Calculated properties

With HSE06, we obtain for the (10-11) surface of AlB2-type ZrB2 in P6/mmm (6.5 Å film) a calculated energy gap of 0.00 eV.
With HISS, we obtain for a TaNaN2(110) slab in #122 (7.5 Å thick film) a calculated energy gap of 2.38 eV.